{"formula": "CdZn3SeS2Te", "sg": "Cm", "xc": "SOGGA", "remark": "doubtful: it includes the strain energy of another functional's geometry", "energy of mixing from Zn4SeS2Te and Cd4SeS2Te in the Cm structure [meV/atom]": -13.97}
{"formula": "Zn2Cd2SeS2Te", "sg": "Cm", "xc": "r2SCAN+D3(BJ)-ATM", "energy of mixing from Zn4SeS2Te and Cd4SeS2Te in the Cm structure [meV/atom]": 3.273}